First-principles data

r2SCAN predicts that Ga₂Fe₅Si (C2/m, no. 12) has a shear modulus of 47 GPa and a Young's modulus of 129 GPa.
r²SCAN+U predicts that Cr₃Sr₄O₉ (C2, no. 5) has a density of 5.16 g/cm³ and an energy above competing phases of 10 meV/atom.